Calculated properties

r²SCAN+rVV10 gives SiH(NMe2)3 adsorbed on Si(100)-(2×1), with one OH and one H on each dimer, and every OH on the same side of the row (molecular adsorbate, areal density 0.85 nm⁻²) a deformation energy of the surface of 0.22 eV, a deformation energy of the adsorbate of 0.20 eV, an interaction energy of the deformed adsorbate and surface of -1.23 eV and a nonlocal dispersion term of the adsorption energy of -0.45 eV.
LDA on r²SCAN+rVV10 geometries gives the 180° domain wall on (010) in polar orthorhombic (Pca21) ZrO2 (with the tetragonal pattern reversed and the polar layers in register, which is locally Pbca, strained across the polar axis by +3% along a and 0% along b) (remark: not checked against measurements) a wall energy of -13 mJ/m² and a barrier for the whole wall to move one step (with oxygen crossing the cation plane) of 176.7 mJ/m².
PBE0-D3(BJ)/SMD//B3LYP-D4 predicts that Si–Cl bond cleavage by OH⁻ in aqueous solution in the Si(OSiH3)2(OH)-Cl cluster model of SiO2 with residual Cl (with 3 extra water molecules treated explicitly, 1 mol L⁻¹ etchant, direct pathway involving no adduct) (remark: this method missed its lab check; the change with temperature is unreliable) has a log10 of the Eyring rate per bond in s⁻¹ (80 °C, 1 mol/L of etchant) of 4.7.
HSE06 hybrid DFT predicts that an aluminum-on-silicon substitution complexed with a nitrogen-on-oxygen substitution (Al_Si–N_O) in quartz (silica) in P3221, no. 154 (charge 0, spin 1, about C1 symmetry, nucleus: O with 1 Si at 1.58 Å and 1 Al at 1.70 Å, 2.78 Å from the atom with the most spin) has a net p spin on the atom (in its PAW sphere) of 0.018 electrons.